DFT results

GaNi<sub>3</sub>Mg<sub>2</sub> in P-3m1 by r2SCAN meta-GGA → magnetization M 0.14 Bohr magnetons per atom
perovskite potassium tantalate by G₀W₀@r²SCAN, before the exciton → computed G₀W₀ quasiparticle gap (excitonic effects neglected) 3.88 eV
AuICl in Ibam by HSE06 hybrid DFT → computed lowest direct bandgap 1.28 eV
Lu3O3BrCl2 in Pmmn by DFT (PBE) → enthalpy of formation -2.92 eV per atom
CsFeNbSe4 in I-4, double counting: following, kelvin: 600 by PBEsol+DMFT at 600 K, paramagnetic → paramagnetic bandgap E<sub>g</sub> calculated with DMFT 1.1 eV, maximum persistent local moment μ<sub>loc</sub> (one Cartesian component, paramagnetic DMFT) 3.7 μ_B, max. local √⟨m_z²⟩ (DMFT) 3.81 μ_B
LiAlVO3 in C2 by r2SCAN meta-GGA → theoretical density 4.30 g/cm³, decomposition energy (negative if stable) 102 meV atom⁻¹, E<sub>coh</sub> 5.70 eV per atom
defect chalcopyrite Al<sub>2</sub>HgTe<sub>4</sub> by r²SCAN+rVV10 → enthalpy of formation -0.46 eV per atom
Rb3SbBrCl5 in P1 by r²SCAN+rVV10 → theoretical density 3.06 g/cm³, decomposition energy (negative if stable) 32 meV atom⁻¹, E<sub>coh</sub> 3.08 eV per atom